AlH3(N(CH3)3) adsorbed on Al-terminated γ-TiAl(110) by detailed balance with unit sticking on r2SCAN+rVV10//rev-vdW-DF2 (remark: the same calculation in rev-vdW-DF2 missed its lab check on binding energies; the slab's lower magnetic state isn't used) -> common logarithm of the desorption rate coefficient k_des in s⁻¹ at 200 °C -4.6, common logarithm of the desorption rate coefficient k_des in s⁻¹ at 300 °C -0.8, common logarithm of the desorption rate coefficient k_des in s⁻¹ at 400 °C 1.9
amorphous In-Zn oxide (In:Zn = 1:5), Zn atom (with a share of the trapped electrons; neighbours O at 1.92, 1.94 and 1.98 Å; nearest metal Zn at 2.69 Å; 2.18 Å from the defect) at an O vacancy (charge 0; the missing O was bonded to 3 In and 2 Zn; nearest metals In at 1.5 Å, Zn at 2.2 Å, Zn at 2.3 Å, In at 2.6 Å and In at 2.6 Å) by HSE06 ΔSCF on r2SCAN geometries (remark: not checked against measurements; a learned potential made the glass) -> Zn 2p chemical shift in binding energy, referenced to the average of all Zn sites in the defect-free film -0.32 eV
partially I-substituted Si(111):H (one H per top Si atom, 7.8 H nm⁻² exchanged for I), removal of one surface atom as SiI(g), in-plane supercell area: 1.15 nm2 by RPBE//r2SCAN+rVV10 (remark: not checked against measurements; an upper bound) -> E_rem, lowest value among the sites found, any ligands sourced from the surface 4.00 eV
Si occupying a Co site at the coincidence-site-lattice Σ5 (310)[001] symmetric tilt boundary in fluorite CoSi₂, 1 antisite/0.89 nm² by RPBE (remark: not checked against measurements; the host has moments that may be an artifact; the fracture surfaces are metastable) -> Rice-Wang Δ(2γ_int) per antisite atom, negative if embrittling, with the antisite atom at its most stable site on either fracture surface -0.93 eV